First-principles data

We ran PBEsol on Y2Se3 (R-3c) and found that its hole mass (harmonic mean over directions) is 0.414 m_e, its shear modulus (Hill average) is 20.04 GPa, its Young's modulus (Hill average) is 54.46 GPa, its elastic constant C11 is 89.41 GPa, its elastic constant C12 is 56.78 GPa and its elastic constant C13 is 50.19 GPa.
When Sc4Si3GeO14 (P1) is calculated with r2SCAN, the hole mass (harmonic mean over directions) is 1.970 m_e and the energy of mixing from Sc2Si2O7 and Sc2Ge2O7 in the P21/c structure is 4.404 meV/atom.
When ScAlV2O8 (I-4m2) is calculated with r2SCAN, the hole mass (harmonic mean over directions) is 2.377 m_e.
We ran SCAN on HfZr2TiS2O6 (C2) (remark: doubtful) and found that its hole mass (harmonic mean over directions) is 0.959 m_e.
We ran rVV10 on Hf3ZrCl8 (Cm) (remark: doubtful) and found that its hole mass (harmonic mean over directions) is 0.618 m_e.
When CaCu3Si3GeO12 (R-3) is calculated with GAM, the hole mass (harmonic mean over directions) is 3.600 m_e, the largest spin moment on one atom is 0.548 μB and the energy of mixing from CaCu3Ge4O12 and CaCu3Si4O12 in the Im-3 structure is 6.095 meV/atom.
When Cd2SePo (I-42d) is calculated with r2SCAN, the hole mass (harmonic mean over directions) is 0.084 m_e, the shear modulus (Hill average) is 13.20 GPa, the Young's modulus (Hill average) is 35.88 GPa, the elastic constant C11 is 52.88 GPa, the elastic constant C12 is 37.10 GPa and the elastic constant C13 is 37.47 GPa.
We ran SCAN+rVV10 on Sr3ZnTaNbO9 (P3m1) (remark: doubtful) and found that its hole mass (harmonic mean over directions) is 0.751 m_e.
We ran r2SCAN on CaSrZnBi2 (Cmc2_1) (remark: doubtful: the gap is so narrow that the bands may be inverted) and found that its hole mass (harmonic mean over directions) is 0.068 m_e.
When InAlGaN3 (Pmn2_1) is calculated with r2SCAN, the hole mass (harmonic mean over directions) is 0.645 m_e and the energy of mixing from InGa2N3 and InAl2N3 in the Pmn21 structure is -8.876 meV/atom.
When Ag2InSbSe4 (Aem2) is calculated with HSE06, the hole mass (harmonic mean over directions) is 1.402 m_e.
When BeCd2ZnTe4 (Cm) is calculated with PBEsol, the hole mass (harmonic mean over directions) is 0.242 m_e.
When an atomically thin sheet of ScSe2 (P-1) (layer count 3) is calculated with rVV10, the hole mass (harmonic mean over directions) is 1.068 m_e.
When Rb4SSe (R-3m) is calculated with PBEsol (remark: doubtful), the hole mass (harmonic mean over directions) is 2.597 m_e.
When Pb2SnSSe2 (P-3m1) is calculated with r2SCAN (remark: doubtful: the gap is so narrow that the bands may be inverted), the hole mass (harmonic mean over directions) is 0.099 m_e.
We ran r2SCAN on Ba2La2CoTe2O12 (R-3) (remark: doubtful) and found that its hole mass (harmonic mean over directions) is 7.305 m_e.